Calculated properties

orthorhombic Cd$_{2}$O$_{4}$Sn | r2SCAN, averaged at 300 K | mean hole mass: 2.91 mₑ